compound; case; theory; remark; result
HfSSe (S-Hf-Se from the bottom) on SnS₂ bilayer midway between AbC AcB and AbC BaC stacking; stacking listed bottom to top, anions in uppercase, layers strained to a common in-plane lattice constant; r2SCAN+rVV10; not checked against measurements; "stacking energy with respect to AbC AcB 8.40 meV per unit cell; d_int (distance between the layers' facing atomic planes) 3.182 Å; potential step (top vacuum minus bottom vacuum) -37.0 mV"
ZrSSe monolayer (Se-Zr-S from the bottom) on SnSe₂, the upper layer displaced by 5/6 of the long diagonal of the cell relative to AbC CbA stacking; site labels read bottom to top with capitals for anions, layers strained to one common lattice, AbC AcB stacking at 1/3; r2SCAN+rVV10; not checked against measurements; "stacking energy with respect to AbC AcB 38.12 meV per unit cell; d_int (distance between the layers' facing atomic planes) 3.494 Å; potential step (top vacuum minus bottom vacuum) 3.3 mV"
antiparallel bilayer of CdI2-type PbCl2 in AbC CbA stacking; stacking notation starts at the bottom, capitals mark anions; HSE06-D3(BJ) on r2SCAN+rVV10 geometries; "not checked against measurements; sensitive to the layer spacing, which this method didn't relax"; stacking energy with respect to AbC AcB 119.01 meV per unit cell
SnSSe monolayer (S-Sn-Se from the bottom) on PtSe₂, the upper layer displaced by 1/6 of the long diagonal of the cell relative to AbC CbA stacking; site labels read bottom to top with capitals for anions, layers strained to one common lattice, AbC AcB stacking at 1/3; r2SCAN+rVV10; not checked against measurements; "stacking energy with respect to AbC AcB 47.79 meV per unit cell; d_int (distance between the layers' facing atomic planes) 3.492 Å; potential step (top vacuum minus bottom vacuum) 356.7 mV"
an antiparallel bilayer of CdI2-type ZnBr2 midway between AbC AcB and AbC BaC stacking; sites lettered from the bottom, anions in capitals; DFT (LDA); not checked against measurements; "stacking energy with respect to AbC AcB 10.33 meV per unit cell; d_int (distance between the layers' facing atomic planes) 3.252 Å"
ZrSSe (Se-Zr-S from the bottom) on SnS₂ bilayer midway between AbC AcB and AbC BaC stacking; stacking listed bottom to top, anions in uppercase, layers strained to a common in-plane lattice constant; DFT (LDA); not checked against measurements; "stacking energy with respect to AbC AcB 7.91 meV per unit cell; d_int (distance between the layers' facing atomic planes) 2.963 Å; potential step (top vacuum minus bottom vacuum) 45.0 mV"
bilayer GeI₂ in the antiparallel AbC CbA configuration; stacking notation starts at the bottom, capitals mark anions; DFT (LDA); not checked against measurements; "stacking energy with respect to AbC AcB 68.33 meV per unit cell; d_int (distance between the layers' facing atomic planes) 3.945 Å"
a bilayer of ZrSSe (Se-Zr-S from the bottom) on ZrS2 midway between AbC AcB and AbC BaC stacking; sites lettered from the bottom, anions in capitals, strained to a common lattice; HSE06-D3(BJ) on r2SCAN+rVV10 geometries; "not checked against measurements; sensitive to the layer spacing, which this method didn't relax"; stacking energy with respect to AbC AcB 20.79 meV per unit cell
bilayer of BiTeBr (Te-Bi-Br from the bottom) in AbC CbA stacking; stacking notation starts at the bottom, capitals mark anions; optB86b-vdW; "not checked against measurements; sensitive to the choice of valence shells"; "stacking energy with respect to AbC AcB 88.79 meV per unit cell; d_int (distance between the layers' facing atomic planes) 3.846 Å"
vdW heterojunction of 1L MgCl₂ on 1L SnS₂ with antiparallel AbC-BaC stacking order; stacking listed bottom to top, anions in uppercase, layers strained to a common in-plane lattice constant; DFT (LDA); not checked against measurements; "stacking energy with respect to AbC AcB 0.88 meV per unit cell; d_int (distance between the layers' facing atomic planes) 2.973 Å; potential step (top vacuum minus bottom vacuum) 131.6 mV; rigid-layer shear mode frequency 19.3 cm-1; interlayer breathing mode of rigid layers 37.9 cm-1"
ZrSSe (Se-Zr-S from the bottom) on PtSe₂ bilayer with the PtSe₂ layer on AbC and the ZrSSe layer on CbA sites; stacking listed bottom to top, anions in uppercase, layers strained to a common in-plane lattice constant; r2SCAN+rVV10; not checked against measurements; "stacking energy with respect to AbC AcB 72.32 meV per unit cell; d_int (distance between the layers' facing atomic planes) 3.743 Å; potential step (top vacuum minus bottom vacuum) -88.2 mV"
bilayer of BiTeI (Te-Bi-I from the bottom) in AbC CbA stacking; stacking notation starts at the bottom, capitals mark anions; r2SCAN+rVV10; not checked against measurements; "stacking energy with respect to AbC AcB 86.97 meV per unit cell; d_int (distance between the layers' facing atomic planes) 4.078 Å; potential step (top vacuum minus bottom vacuum) -740.9 mV"
AbC BaC-stacked PtSSe on PtSe₂, with PtSSe ordered S-Pt-Se from the bottom; stacking listed bottom to top, anions in uppercase, layers strained to a common in-plane lattice constant; rev-vdW-DF2; "not checked against measurements; sensitive to the choice of valence shells"; "stacking energy with respect to AbC AcB -13.44 meV per unit cell; d_int (distance between the layers' facing atomic planes) 2.717 Å"
a bilayer of SnSSe (S-Sn-Se from the bottom) on SnS2 midway between AbC AcB and AbC BaC stacking; sites lettered from the bottom, anions in capitals, strained to a common lattice; HSE06-D3(BJ) on r2SCAN+rVV10 geometries; "not checked against measurements; sensitive to the layer spacing, which this method didn't relax"; stacking energy with respect to AbC AcB 24.86 meV per unit cell
a bilayer of ZrSSe (Se-Zr-S from the bottom) on ZrSSe (S-Zr-Se from the bottom) midway between AbC AcB and AbC BaC stacking; sites lettered from the bottom, anions in capitals; HSE06-D3(BJ) on r2SCAN+rVV10 geometries; "not checked against measurements; sensitive to the layer spacing, which this method didn't relax"; stacking energy with respect to AbC AcB 21.64 meV per unit cell
AP-stacked CdCl₂-on-ZrSe₂ bilayer in the AbC CbA registry; stacking listed bottom to top, anions in uppercase, layers strained to a common in-plane lattice constant; HSE06-D3(BJ) on r2SCAN+rVV10 geometries; "not checked against measurements; sensitive to the layer spacing, which this method didn't relax"; stacking energy with respect to AbC AcB 92.33 meV per unit cell
antiparallel bilayer of MgCl2 on PtS2 with its upper layer shifted 1/6 of the cell's long diagonal from AbC CbA stacking; site labels read bottom to top with capitals for anions, layers strained to one common lattice, AbC AcB stacking at 1/3; r2SCAN+rVV10; not checked against measurements; "stacking energy with respect to AbC AcB 35.47 meV per unit cell; d_int (distance between the layers' facing atomic planes) 3.481 Å; potential step (top vacuum minus bottom vacuum) 95.6 mV"